Relaxed structures from a DFT study of interstitial Cl in BiSbTe3 (P2/m)

They can include metastable forms and reference structures, such as a clean host or a free molecule. Learned potentials proposed many of the starting structures, and made any amorphous part.

A periodic cell (Bi20ClSb20Te60, charge +1), relaxed in r2SCAN+rVV10:
101
Lattice="10.0357 4.3389 -10.3972 -2.5098 13.0166 10.3928 12.5419 4.3389 10.384" pbc="T T T"
Te 7.574 4.327 -6.648
Te 11.251 6.508 -6.607
Te 6.333 6.532 -3.762
Te 9.971 4.361 -3.731
Te 13.869 6.587 -3.693
Te 9.967 8.719 -3.729
Bi 5.046 4.341 -2.046
Sb 8.785 6.547 -2.04
Bi 12.512 8.761 -2.048
Sb 8.751 10.877 -2.004
Sb 16.132 6.635 -1.71
Te 7.545 4.364 -0.058
Te 11.326 6.586 -0.069
Te 7.47 13.04 -0.051
Te 3.785 2.167 0.001
Te 3.757 6.492 -0.005
Te 7.523 8.696 -0.028
Te 18.843 10.801 -0.002
Te 11.259 10.913 0.015
Te 14.957 8.834 0.142
Te 7.582 17.346 0.072
Bi 10.099 4.407 1.878
Bi 2.523 4.324 2.045
Sb 6.309 6.511 1.985
Sb 13.808 6.513 2.014
Bi 2.512 8.675 2.01
Bi 10.012 8.706 2.012
Sb 6.255 10.845 1.97
Sb 21.355 10.803 2.02
Bi 17.564 12.988 1.984
Bi 17.528 8.697 2.082
Sb 13.758 10.867 2.082
Bi 10.046 13.049 2.066
Sb 6.261 15.197 2.057
Sb 13.804 15.273 2.068
Bi 10.048 17.362 2.064
Te 16.328 15.181 3.634
Te 5.149 4.331 3.676
Te 8.745 6.497 3.705
Te 5.089 8.677 3.671
Te 12.575 8.688 3.715
Te 8.693 10.86 3.734
Te 5.07 13.002 3.7
Te 20.105 12.985 3.736
Te 12.706 17.417 3.718
Te 1.216 6.495 3.774
Te 16.22 6.508 3.773
Te 16.216 10.896 3.789
Te 12.571 13.127 3.757
Te 8.707 15.211 3.781
Cl 15.057 16.067 6.546
Te 15.209 18.728 6.484
Te 11.388 6.468 6.635
Te 3.86 6.565 6.65
Te 11.349 10.789 6.612
Te 3.835 10.858 6.615
Te 7.448 13.02 6.643
Te 3.836 15.191 6.615
Te 7.569 4.268 6.715
Te 14.988 8.616 6.683
Te -0.067 8.696 6.687
Te 7.457 8.653 6.711
Te 11.339 15.15 6.656
Te 18.868 15.236 6.655
Te 14.907 12.812 6.779
Bi 10.053 8.634 8.34
Bi 2.487 8.715 8.339
Bi 10.002 12.974 8.296
Bi 10.035 17.38 8.329
Bi 17.627 17.51 8.348
Bi 10.102 4.352 8.401
Sb 13.808 6.473 8.414
Sb 13.772 10.688 8.407
Sb -1.183 10.866 8.425
Sb 6.275 10.879 8.352
Bi 2.546 13.032 8.351
Bi 17.561 13.034 8.368
Sb 6.277 15.214 8.365
Sb 6.178 6.664 8.544
Sb 13.653 14.852 8.544
Te 5.028 8.683 10.348
Te 8.818 10.783 10.35
Te 5.043 13.01 10.349
Te 8.818 15.191 10.32
Te 1.298 10.864 10.422
Te 12.486 12.912 10.408
Te 16.278 15.204 10.376
Te 12.533 17.353 10.386
Te 12.526 8.593 10.458
Te 16.286 19.562 10.458
Bi 7.589 12.982 12.267
Sb 3.829 15.221 12.321
Sb 11.3 15.147 12.428
Bi 15.034 17.357 12.426
Sb 11.293 10.729 12.486
Te 6.356 15.236 13.901
Te 10.096 12.999 14.076
Te 13.729 15.169 14.145
Te 10.099 17.353 14.054
Te 8.988 15.235 17.064
Te 12.499 17.356 17.084

A periodic cell (Bi20ClSb20Te60, charge -1), relaxed in r2SCAN+rVV10:
101
Lattice="10.0357 4.3389 -10.3972 -2.5098 13.0166 10.3928 12.5419 4.3389 10.384" pbc="T T T"
Te 7.567 4.281 -6.749
Te 11.201 6.481 -6.662
Te 6.331 6.452 -3.822
Te 13.857 6.501 -3.803
Te 9.928 4.294 -3.724
Te 9.952 8.652 -3.712
Sb 8.722 6.441 -2.085
Bi 12.532 8.631 -2.061
Bi 4.996 4.407 -2.045
Sb 16.286 6.496 -2.03
Sb 8.728 10.781 -1.978
Te 3.763 2.186 -0.002
Te 7.5 4.327 -0.004
Te 3.742 6.514 0.017
Te 11.26 6.475 -0.035
Te 7.484 8.606 0.005
Te 15.039 8.662 -0.047
Te 11.273 10.808 -0.02
Te 18.798 10.83 -0.031
Te 7.506 12.978 -0.023
Te 11.267 15.153 -0.004
Sb 13.759 6.474 1.926
Sb 6.273 15.172 1.947
Bi 2.488 4.33 2.021
Bi 9.997 4.319 2.019
Sb 6.264 6.499 1.974
Bi 9.995 8.629 1.989
Bi 17.533 8.621 1.982
Bi 2.491 8.73 2.027
Sb 6.271 10.805 1.961
Sb 13.796 10.817 1.962
Sb 21.319 10.817 1.959
Bi 10.013 12.986 2.013
Bi 17.548 12.997 1.997
Sb 13.799 15.164 1.972
Bi 10.028 17.361 1.999
Te 12.57 8.652 3.621
Te 5.054 4.303 3.681
Te 1.205 6.495 3.733
Te 8.691 6.486 3.743
Te 5.069 8.661 3.689
Te 8.714 10.786 3.702
Te 16.249 10.825 3.691
Te 12.594 12.973 3.658
Te 20.127 12.974 3.664
Te 16.224 15.148 3.734
Te 8.722 15.191 3.688
Te 12.597 17.323 3.67
Te 5.547 13.001 3.835
Te 15.948 6.881 3.931
Bi 2.516 13.036 4.366
Te 3.805 6.498 6.635
Te 11.39 6.556 6.594
Te 11.349 10.864 6.644
Te 11.367 15.158 6.62
Te 18.872 15.165 6.609
Te 7.436 4.348 6.67
Te 7.447 8.697 6.705
Te 14.933 8.797 6.745
Te 3.84 10.835 6.711
Te 14.954 13.017 6.679
Te 3.804 15.182 6.694
Te 14.97 17.347 6.673
Te -0.123 8.574 6.773
Te 7.539 13.019 6.783
Bi 10.05 8.641 8.311
Bi 17.544 17.336 8.333
Bi 9.997 4.274 8.378
Sb 6.247 6.488 8.377
Sb 13.726 6.561 8.391
Bi 2.485 8.628 8.391
Sb -1.312 10.796 8.413
Sb 13.768 10.888 8.415
Bi 10.082 13.017 8.392
Bi 17.519 13.05 8.36
Sb 6.321 15.211 8.407
Sb 13.79 15.188 8.399
Bi 10.128 17.339 8.371
Sb 6.313 10.85 8.47
Bi 2.501 13.02 8.459
Te 16.338 19.574 10.243
Te 12.546 4.343 10.344
Te 16.344 15.097 10.26
Te 12.464 17.348 10.286
Te 5.011 8.667 10.376
Te 12.517 8.668 10.382
Te 8.791 10.838 10.395
Te 5.007 12.998 10.406
Te 8.757 15.186 10.391
Te 12.546 13.052 10.452
Cl 15.059 17.317 12.224
Sb 11.298 10.85 12.404
Bi 7.493 12.993 12.417
Sb 3.753 15.177 12.377
Sb 11.296 15.204 12.354
Te 10.056 13.008 14.048
Te 6.187 15.163 14.147
Te 10.073 17.365 14.062
Te 13.449 14.807 14.355
Te 8.846 15.179 17.003
Te 12.461 17.351 17.134

A periodic cell (Bi20ClSb20Te60, charge -1), relaxed in r2SCAN+rVV10:
101
Lattice="10.0357 4.3389 -10.3972 -2.5098 13.0166 10.3928 12.5419 4.3389 10.384" pbc="T T T"
Te 7.603 4.322 -6.725
Te 11.246 6.518 -6.655
Te 6.36 6.535 -3.758
Te 9.979 4.358 -3.71
Te 13.842 6.524 -3.749
Te 9.996 8.717 -3.696
Bi 5.057 4.392 -2.004
Sb 8.788 6.52 -1.99
Sb 16.292 6.508 -2.033
Bi 12.559 8.689 -2.035
Sb 8.787 10.859 -2.002
Te 3.779 2.211 0.003
Te 7.57 4.418 -0.022
Te 3.792 6.545 0.019
Te 11.308 6.506 -0.03
Te 7.551 8.692 -0.013
Te 15.073 8.69 -0.013
Te 11.287 10.834 -0.013
Te 7.534 13.039 -0.032
Te 15.044 13.016 0.021
Bi 10.039 13.018 1.917
Sb 6.227 15.186 1.901
Bi 10.067 4.318 2.025
Bi 2.519 4.387 2.044
Sb 13.823 6.474 1.956
Bi 10.053 8.616 2.032
Bi 2.408 8.699 1.999
Sb 6.217 10.826 1.968
Sb 13.865 10.8 1.977
Sb 21.344 10.869 1.989
Bi 17.596 13.09 1.978
Sb 13.854 15.24 1.961
Bi 10.057 17.407 1.98
Sb 6.326 6.581 2.073
Bi 17.543 8.719 2.054
Te 12.658 8.566 3.63
Te 5 13.02 3.591
Te 12.621 13.026 3.624
Te 12.664 17.468 3.601
Te 5.099 4.366 3.697
Te 16.244 6.498 3.723
Te 5.111 8.73 3.705
Te 8.735 10.859 3.682
Te 20.153 13.008 3.693
Te 8.7 15.204 3.663
Te 1.192 6.52 3.781
Te 8.713 6.58 3.816
Te 16.209 10.814 3.765
Te 16.236 15.197 3.755
Bi 10.019 13.013 6.008
Te 11.64 15.579 6.394
Te 11.63 10.495 6.452
Te 6.986 13.028 6.536
Te 3.848 6.536 6.644
Te 18.894 15.212 6.614
Te 7.462 4.382 6.704
Te 11.34 6.533 6.674
Te -0.056 8.712 6.704
Te 7.478 8.739 6.731
Te 15.024 8.71 6.745
Te 3.816 10.844 6.686
Te 15.009 13.014 6.699
Te 3.827 15.249 6.674
Te 15.025 17.369 6.713
Bi 17.595 13.041 8.348
Bi 10.049 17.307 8.343
Bi 17.589 17.383 8.344
Bi 10.045 4.361 8.368
Sb 6.272 6.54 8.407
Sb 13.796 6.545 8.399
Bi 2.51 8.674 8.373
Bi 10.054 8.738 8.388
Sb -1.257 10.873 8.402
Sb 6.267 10.863 8.429
Sb 13.833 10.889 8.446
Bi 2.528 13.048 8.362
Sb 6.268 15.23 8.409
Sb 13.785 15.174 8.401
Cl 10.004 13.123 8.534
Te 12.531 17.323 10.31
Te 12.547 4.355 10.383
Te 8.793 6.528 10.396
Te 12.553 8.698 10.411
Te 1.273 10.88 10.377
Te 5.034 13.061 10.399
Te 16.322 15.191 10.368
Te 16.288 19.537 10.362
Te 8.747 10.811 10.504
Te 12.613 13.027 10.471
Te 8.729 15.297 10.52
Sb 3.812 15.257 12.349
Sb 11.306 10.86 12.395
Bi 7.537 13.045 12.427
Sb 11.286 15.187 12.365
Bi 14.997 17.359 12.368
Te 10.11 13.025 14.09
Te 13.716 15.216 14.141
Te 10.13 17.361 14.088
Te 6.205 15.21 14.154
Te 8.856 15.225 17.027
Te 12.491 17.405 17.099

A periodic cell (Bi10ClSb10Te30, charge -1), relaxed in r2SCAN+rVV10 with forces of up to 0.12 eV/Å left:
51
Lattice="-7.5259 8.6777 0.0044 5.0161 4.3389 10.3884 2.5098 8.6777 -10.3928" pbc="T T T"
Te 2.488 8.661 -10.3
Sb 1.354 10.961 -8.301
Bi -2.515 13.048 -8.289
Te 0.21 8.803 -6.687
Te 0.089 13.023 -6.631
Te 3.696 11.002 -6.493
Te -3.821 15.184 -6.505
Te -0.826 6.877 -3.965
Te 2.528 8.749 -3.62
Te -1.197 10.825 -3.646
Te -5.08 12.965 -3.602
Te 2.424 13.085 -3.595
Te -1.24 15.105 -3.642
Te -1.201 19.544 -3.625
Bi -2.44 8.526 -2.022
Sb 1.284 6.472 -1.886
Sb -6.214 10.841 -1.886
Sb 1.293 10.814 -1.935
Bi -2.485 12.964 -1.923
Bi 5.026 13.055 -1.925
Bi -2.466 17.32 -1.944
Sb 1.249 15.153 -1.846
Te 0.133 4.356 0.023
Te 0.034 8.628 0.02
Te -3.725 10.764 0.081
Te 3.798 10.849 0.062
Te 0.009 12.969 0.138
Te -3.691 15.174 0.078
Te 3.754 15.209 0.104
Te 0.014 17.364 0.113
Te -3.844 6.66 0.282
Bi 2.472 4.285 1.998
Sb -1.3 6.532 2.006
Bi 2.518 8.689 2.009
Sb 6.336 10.9 2.048
Bi 2.626 13.166 1.999
Bi -5.037 8.683 2.137
Sb -1.239 10.818 2.06
Sb -1.197 15.108 2.076
Te -2.478 8.627 3.733
Te 5.109 8.631 3.731
Te 1.229 10.84 3.749
Te -2.341 12.923 3.734
Te 1.244 6.51 3.777
Te 1.266 15.173 3.843
Bi 2.459 8.704 6.043
Te 4.033 6.194 6.58
Te -0.553 8.61 6.679
Te -0.006 12.957 6.784
Sb -1.278 10.828 8.514
Cl 2.361 9.075 8.584

A periodic cell (Bi20ClSb20Te60, charge -1), relaxed in r2SCAN+rVV10:
101
Lattice="10.0357 4.3389 -10.3972 -2.5098 13.0166 10.3928 12.5419 4.3389 10.384" pbc="T T T"
Te 7.606 4.328 -6.681
Te 11.223 6.526 -6.619
Te 6.356 6.538 -3.771
Te 13.89 6.542 -3.751
Te 10.002 4.378 -3.698
Te 9.989 8.724 -3.692
Bi 5.059 4.366 -2.043
Sb 8.798 6.52 -2.008
Sb 16.308 6.548 -1.989
Bi 12.55 8.68 -2.022
Sb 8.783 10.888 -1.989
Te 0.009 0.031 0.033
Te 3.789 2.213 0.018
Te 7.553 4.357 -0.021
Te 3.772 6.516 -0.024
Te 11.29 6.5 -0.015
Te 7.538 8.707 -0.041
Te 15.052 8.688 0.029
Te 11.309 10.887 -0.02
Te 7.531 13.042 -0.003
Te 18.793 10.836 0.113
Bi 10.039 8.684 1.916
Sb 6.229 10.859 1.881
Sb 13.848 15.259 1.946
Bi 10.055 4.287 2.031
Bi 2.392 4.361 1.988
Sb 6.207 6.49 1.956
Sb 13.871 6.469 1.974
Bi 2.447 8.681 1.972
Bi 17.6 8.759 1.984
Sb 13.864 10.914 1.958
Sb 21.331 10.862 1.999
Bi 10.059 13.085 1.974
Bi 17.574 13.058 2.037
Sb 6.291 15.215 2.005
Bi 10.04 17.413 2.044
Te 4.997 8.684 3.567
Te 12.619 8.693 3.62
Te 12.665 13.139 3.598
Te 5.11 4.399 3.703
Te 8.73 6.527 3.677
Te 8.697 10.873 3.654
Te 5.093 13.004 3.667
Te 20.145 13.038 3.699
Te 8.734 15.2 3.745
Te 12.624 17.393 3.695
Te 1.181 6.542 3.757
Te 16.203 6.469 3.765
Te 16.228 10.859 3.757
Te 16.231 15.219 3.765
Bi 10.012 8.672 6.007
Te 11.638 11.244 6.377
Te 11.627 6.169 6.471
Te 6.973 8.693 6.511
Te 3.856 15.22 6.631
Te 11.332 15.201 6.643
Te 18.896 15.238 6.631
Te 7.48 4.407 6.734
Te 3.822 6.517 6.697
Te -0.044 8.742 6.719
Te 15.009 8.678 6.704
Te 3.837 10.921 6.68
Te 7.474 13.043 6.683
Te 15.022 13.031 6.715
Te 14.986 17.406 6.705
Bi 10.055 12.97 8.34
Bi 17.593 13.051 8.342
Bi 10.05 4.417 8.405
Sb 6.269 6.538 8.418
Bi 2.531 8.723 8.375
Sb 13.782 10.848 8.388
Sb -1.251 10.9 8.402
Sb 6.274 10.902 8.408
Bi 2.554 13.085 8.391
Sb 6.279 15.201 8.414
Sb 13.778 15.188 8.373
Bi 10.05 17.369 8.359
Bi 17.571 17.393 8.36
Sb 13.838 6.561 8.469
Cl 9.962 8.833 8.528
Te 12.526 12.995 10.309
Te 5.037 8.735 10.404
Te 1.271 10.905 10.397
Te 5.072 13.1 10.363
Te 8.8 15.185 10.367
Te 16.283 15.207 10.355
Te 12.565 17.369 10.379
Te 16.318 19.553 10.398
Te 12.587 8.688 10.471
Te 8.731 10.971 10.543
Sb 11.28 10.858 12.384
Bi 7.562 12.998 12.432
Sb 11.32 15.165 12.353
Bi 15.034 17.4 12.445
Sb 3.817 15.27 12.482
Te 10.145 17.259 14.025
Te 10.13 13.041 14.098
Te 13.74 15.178 14.114
Te 6.195 15.28 14.22
Te 8.837 15.233 17.072
Te 12.516 17.398 17.143

A periodic cell (Bi20ClSb20Te60, charge +1), relaxed in r2SCAN+rVV10:
101
Lattice="10.0357 4.3389 -10.3972 -2.5098 13.0166 10.3928 12.5419 4.3389 10.384" pbc="T T T"
Te 7.587 4.37 -6.695
Te 11.2 6.601 -6.669
Te 6.338 6.536 -3.785
Te 9.976 4.348 -3.709
Te 9.993 8.72 -3.71
Te 13.781 6.517 -3.633
Bi 5.03 4.356 -2.059
Sb 8.78 10.888 -2.084
Sb 8.767 6.516 -2.049
Sb 16.268 6.52 -2.009
Bi 12.485 8.673 -1.906
Te 3.784 6.557 -0.082
Te 7.606 8.809 -0.149
Te 3.774 2.2 -0.018
Te 7.53 4.308 -0.036
Te 11.249 6.479 0.034
Te 15.056 8.673 -0.001
Te 11.253 10.91 0.025
Te 7.514 13.049 0.015
Sb 6.444 6.606 1.706
Sb 6.374 11.018 1.811
Bi 10.018 4.279 2.017
Bi 2.435 4.51 2.026
Sb 13.79 6.479 1.992
Bi 2.462 8.725 1.962
Bi 10.045 8.706 2.023
Bi 17.553 8.685 2.024
Sb 13.797 10.824 1.961
Sb 21.336 10.877 1.987
Bi 17.546 12.999 2.003
Bi 10.03 13.082 2.047
Sb 13.803 15.049 1.962
Sb 6.27 15.26 1.996
Bi 9.995 17.419 2.022
Te 5.019 8.598 3.635
Te 5.099 13.022 3.637
Te 12.655 17.166 3.592
Te 8.723 6.505 3.665
Te 16.235 6.499 3.732
Te 1.046 6.594 3.677
Te 12.604 8.666 3.676
Te 16.23 10.84 3.735
Te 8.701 10.886 3.707
Te 12.605 12.977 3.688
Te 20.119 13.033 3.66
Te 16.225 15.138 3.728
Cl 4.985 3.056 3.793
Te 8.7 15.253 3.755
Te 4.848 5.694 3.894
Te 11.357 6.52 6.633
Te 7.472 8.626 6.62
Te 3.802 10.837 6.622
Te 11.35 10.849 6.625
Te 7.451 13.028 6.631
Te 3.822 15.197 6.598
Te 11.329 15.218 6.632
Te 18.884 15.258 6.568
Te 7.405 4.336 6.674
Te 14.98 8.691 6.682
Te -0.027 8.787 6.681
Te 14.976 13.051 6.663
Te 14.96 17.389 6.663
Te 3.714 6.572 6.858
Sb 6.278 10.755 8.235
Bi 10.002 4.356 8.333
Bi 10.017 8.671 8.322
Sb -1.257 10.936 8.321
Bi 10.027 13.006 8.33
Bi 17.581 13.07 8.294
Sb 6.27 15.166 8.318
Bi 17.537 17.392 8.301
Sb 6.24 6.474 8.431
Sb 13.802 6.538 8.393
Sb 13.801 10.886 8.356
Bi 2.539 13.05 8.357
Sb 13.762 15.21 8.359
Bi 10.017 17.343 8.419
Bi 2.465 8.773 8.474
Te 5.049 8.648 10.344
Te 8.741 10.83 10.326
Te 5.06 12.91 10.331
Te 12.501 13.032 10.329
Te 16.305 15.209 10.344
Te 12.518 4.363 10.381
Te 8.793 6.507 10.374
Te 12.584 8.706 10.415
Te 1.199 10.933 10.417
Te 8.742 15.139 10.385
Te 12.533 17.354 10.388
Te 16.311 19.539 10.373
Sb 3.865 14.835 12.189
Sb 11.214 10.87 12.322
Sb 11.287 15.187 12.343
Bi 7.556 12.966 12.422
Bi 15.051 17.37 12.389
Te 10.104 13.013 14.073
Te 6.195 15.093 14.095
Te 13.718 15.192 14.099
Te 10.09 17.326 14.069
Te 8.828 15.225 16.992
Te 12.487 17.401 17.072

A periodic cell (Bi10ClSb10Te30, charge +1), relaxed in r2SCAN+rVV10:
51
Lattice="-7.5259 8.6777 0.0044 5.0161 4.3389 10.3884 2.5098 8.6777 -10.3928" pbc="T T T"
Te 2.476 8.733 -10.367
Sb 0.915 10.842 -8.48
Bi -2.636 13.06 -8.346
Te -0.082 13.07 -6.761
Te -0.003 8.672 -6.703
Te -3.85 15.249 -6.67
Cl 2.633 11.361 -6.398
Te -1.186 6.491 -3.802
Te -1.194 10.858 -3.778
Te -1.244 15.232 -3.792
Te 2.411 8.71 -3.69
Te -5.118 13.036 -3.7
Te 2.372 13.117 -3.642
Sb -6.259 10.761 -2.074
Bi -2.507 12.988 -2.068
Sb 1.235 6.487 -2.005
Bi -2.441 8.64 -2.042
Sb 1.224 10.844 -1.987
Bi 4.958 13.055 -1.956
Sb 1.145 15.218 -2.044
Bi -2.547 17.364 -1.999
Te -3.573 6.364 -0.071
Te -3.731 10.828 -0.064
Te 0.02 8.683 0.013
Te 3.725 10.836 0.014
Te -0.004 13.084 -0.05
Te 3.675 15.231 -0.007
Te -0.04 17.439 -0.019
Te 0.026 4.329 0.081
Te 3.746 6.463 0.059
Bi -4.99 8.457 1.724
Sb -1.132 6.325 1.855
Sb -1.182 10.88 1.938
Sb 6.228 10.854 1.975
Bi 2.423 13 2.036
Sb -1.191 15.251 1.988
Bi 2.709 4.281 2.07
Bi 2.494 8.636 2.079
Te 5.117 8.674 3.7
Te -2.461 8.835 3.654
Te -2.257 13.108 3.665
Te 1.273 6.413 3.763
Te 1.19 10.839 3.772
Te 1.216 15.206 3.779
Te -4.977 10.346 3.957
Te 3.819 6.409 6.575
Te -0.096 8.722 6.68
Te -0.059 13.02 6.707
Te -3.593 10.918 6.889
Bi 2.55 8.604 8.251
Sb -1.199 10.815 8.526

A periodic cell (Bi10ClSb10Te30, charge +1), relaxed in HSE06:
51
Lattice="-7.5259 8.6777 0.0044 5.0161 4.3389 10.3884 2.5098 8.6777 -10.3928" pbc="T T T"
Bi -2.565 13.047 -8.329
Sb 1.272 10.901 -8.243
Te 0.121 13.021 -6.651
Te 0.071 8.719 -6.581
Te -3.814 15.26 -6.643
Cl 2.467 11.697 -3.909
Te 2.654 14.369 -3.871
Te -1.167 6.464 -3.731
Te -1.222 10.767 -3.703
Te -5.038 13.015 -3.672
Te 2.349 8.482 -3.598
Te -1.15 15.243 -3.606
Bi 5.061 13.222 -2.098
Sb 1.25 6.35 -1.96
Bi -2.533 8.593 -2.041
Sb -6.169 10.878 -1.979
Bi -2.432 12.991 -2.008
Bi -2.542 17.418 -1.996
Sb 1.12 10.498 -1.887
Sb 1.119 15.308 -1.649
Te -3.761 6.45 -0.011
Te -0.008 8.59 0.009
Te -3.668 10.809 -0.006
Te 3.774 10.956 -0.041
Te 0.043 13.007 0.03
Te -3.701 15.19 -0.01
Te -0.003 4.244 0.089
Te 3.772 15.222 0.087
Te -0.072 17.517 0.158
Bi 2.566 4.315 1.907
Bi 2.597 8.783 1.912
Bi -4.954 8.662 1.97
Sb -1.233 15.167 2.04
Sb -1.234 6.462 2.061
Sb -1.184 10.852 2.08
Sb 6.236 10.878 2.104
Bi 2.552 13.07 2.084
Te 1.335 6.544 3.536
Te 1.318 2.125 3.643
Te -2.391 8.651 3.703
Te 5.102 8.669 3.687
Te 1.261 10.823 3.749
Te -2.384 12.983 3.683
Te 1.214 15.209 3.779
Te 3.993 6.586 6.658
Te 0.043 8.533 6.691
Te -3.712 10.932 6.723
Te -0.102 13.029 6.748
Bi 2.576 8.662 8.373
Sb -1.368 11.003 8.573
Te -2.512 13.002 10.31

A periodic cell (Bi10ClSb10Te30, net moment 1 μB), relaxed in HSE06 with forces of up to 0.12 eV/Å left:
51
Lattice="-7.5259 8.6777 0.0044 5.0161 4.3389 10.3884 2.5098 8.6777 -10.3928" pbc="T T T"
Sb 0.93 10.872 -8.497
Bi -2.633 13.073 -8.358
Te -0.025 8.671 -6.756
Te -0.082 13.073 -6.796
Te -3.862 15.257 -6.716
Cl 2.634 11.337 -6.435
Te -1.181 6.485 -3.769
Te -1.204 10.853 -3.75
Te -5.116 13.047 -3.675
Te -1.248 15.224 -3.739
Te 2.391 8.686 -3.641
Te 2.38 13.095 -3.615
Sb 1.161 15.206 -2.055
Sb 1.233 6.471 -2.016
Bi -2.476 8.635 -2.041
Sb -6.283 10.816 -2.033
Sb 1.215 10.83 -1.983
Bi -2.503 12.977 -2.045
Bi -2.547 17.345 -1.968
Bi 4.982 13.05 -1.949
Te -3.743 10.833 -0.056
Te -0.031 0.06 0.026
Te 0.034 4.297 0.03
Te -3.561 6.374 -0.049
Te 3.745 6.471 0.046
Te 0.013 8.686 0.018
Te 3.712 10.843 0.003
Te -0.016 13.065 -0.049
Te 3.678 15.232 -0.004
Te -0.051 17.435 -0.021
Bi -4.962 8.484 1.758
Sb -1.132 6.352 1.919
Sb -1.197 10.866 1.917
Sb 6.225 10.866 1.946
Bi 2.422 12.999 2.019
Sb -1.209 15.25 1.974
Bi 2.694 4.281 2.08
Bi 2.481 8.639 2.05
Te 5.116 8.683 3.648
Te -2.452 8.765 3.584
Te -2.266 13.106 3.631
Te 1.277 6.428 3.738
Te 1.174 10.838 3.727
Te 1.196 15.208 3.734
Te -4.864 10.404 3.961
Te 3.835 6.419 6.623
Te -0.092 8.718 6.74
Te -0.066 13.006 6.752
Te -3.584 10.909 6.909
Bi 2.567 8.611 8.284
Sb -1.197 10.827 8.528

A periodic cell (Bi10ClSb10Te30, charge -1), relaxed in HSE06:
51
Lattice="-7.5259 8.6777 0.0044 5.0161 4.3389 10.3884 2.5098 8.6777 -10.3928" pbc="T T T"
Sb 1.251 10.938 -8.439
Bi -2.56 12.975 -8.443
Te 0.131 8.645 -6.778
Te 0.036 13.064 -6.766
Te -3.955 15.005 -6.772
Cl -2.492 17.358 -5.211
Te -1.233 6.485 -3.724
Te -1.252 10.815 -3.712
Te 2.235 8.67 -3.602
Te -5.087 13.032 -3.624
Te 2.476 12.973 -3.64
Te -1.118 14.923 -3.619
Bi -2.481 17.318 -2.199
Sb 1.181 6.491 -1.982
Bi -2.514 8.648 -2.011
Sb -6.286 10.847 -1.958
Sb 1.216 10.817 -1.968
Bi 5.077 13.061 -1.956
Sb 1.26 15.096 -1.968
Bi -2.493 12.915 -1.936
Te 3.743 10.802 -0.129
Te -3.714 15.285 -0.085
Te -0.053 17.331 -0.082
Te -0.023 4.292 -0.034
Te 0.006 8.676 -0.01
Te 0.034 13.064 0.016
Te 3.762 15.19 -0.009
Te -3.741 6.552 0.121
Te -7.468 8.702 0.083
Te -3.808 10.74 0.081
Bi 2.498 4.431 1.926
Sb -1.206 6.535 1.947
Sb 6.269 10.793 1.913
Bi 2.52 8.703 1.998
Sb -1.172 10.861 1.962
Bi 2.555 13.019 2.004
Sb -1.233 15.182 1.952
Bi -5.039 8.71 2.214
Te 1.111 2.431 3.608
Te -2.213 8.683 3.581
Te 5.089 8.654 3.626
Te -2.432 12.99 3.613
Te 1.26 6.539 3.694
Te 1.241 10.868 3.704
Te 1.215 15.146 3.69
Te 3.807 6.548 6.687
Te -0.072 13.035 6.747
Te -0.128 8.716 6.761
Te -3.571 11.023 6.769
Bi 2.465 8.677 8.371
Sb -1.249 10.902 8.463

A periodic cell (Bi10ClSb10Te30, charge +1), relaxed in DD-RSH-CAM:
51
Lattice="-7.5259 8.6777 0.0044 5.0161 4.3389 10.3884 2.5098 8.6777 -10.3928" pbc="T T T"
Bi -2.558 13.045 -8.314
Sb 1.272 10.897 -8.238
Te 0.075 8.719 -6.555
Te 0.117 13.022 -6.625
Te -3.808 15.263 -6.614
Cl 2.458 11.693 -3.911
Te 2.647 14.365 -3.88
Te -1.173 6.465 -3.762
Te -1.224 10.773 -3.732
Te -5.04 13.018 -3.693
Te 2.346 8.489 -3.617
Te -1.149 15.243 -3.633
Bi -2.531 8.593 -2.055
Bi 5.058 13.219 -2.113
Sb 1.246 6.353 -1.963
Sb -6.172 10.875 -1.98
Bi -2.436 12.993 -2.024
Bi -2.541 17.418 -2.011
Sb 1.116 10.508 -1.885
Sb 1.116 15.31 -1.645
Te -3.758 6.451 -0.012
Te -0.011 8.581 0.014
Te -3.664 10.808 -0.007
Te 3.774 10.96 -0.048
Te 0.043 13.002 0.033
Te -3.702 15.192 -0.013
Te -0.007 4.245 0.086
Te 3.774 15.223 0.087
Te -0.073 17.519 0.159
Bi 2.574 4.312 1.915
Bi 2.603 8.787 1.919
Bi -4.955 8.66 1.977
Sb -1.232 15.165 2.044
Sb -1.236 6.462 2.067
Sb -1.184 10.846 2.084
Sb 6.242 10.882 2.109
Bi 2.552 13.07 2.098
Te 1.348 6.545 3.556
Te 1.324 2.127 3.668
Te -2.391 8.649 3.729
Te 5.106 8.669 3.708
Te -2.383 12.978 3.705
Te 1.268 10.82 3.777
Te 1.217 15.208 3.807
Te 3.995 6.588 6.629
Te 0.028 8.546 6.666
Te -3.714 10.929 6.692
Te -0.105 13.024 6.726
Bi 2.574 8.66 8.358
Sb -1.362 10.992 8.565
Te -2.513 13.012 10.315
